A sheet of ZnAs2F12 (space group P-1) (1 layer) was studied in DFT-LDA, where its E_vac − E_VBM equals 10.6 eV.
The La_Sr defect (site 1 of 2) in Sr2IrZn (space group R3m) (1/14 substitution) was studied in HISS, where its D(E) averaged from about 0.4 eV below to about 0.4 eV above E_F equals 0.502 states/eV per atom.